Calculations on Ba₂S₃ (#109) with vdW-DF-cx yield a mean atomic volume of 28.1 Å3/atom.